Calculated properties

elementary step C2H2* → CHC* + H* on the Si-terminated ZrSi2(021) surface, axes c < a < b / optB88-vdW//rev-vdW-DF2 (remark: not checked against measurements) / reaction energy (each species adsorbed separately): 0.19 eV